DFT results

compound; symmetry; theory; remark; mixing enthalpy with respect to P-3m1 LuF3 and P-3m1 ScF3 [meV atom⁻¹]
LuSc2F9; R-3; optB88-vdW; doubtful: it includes the strain energy of another functional's geometry; 3.147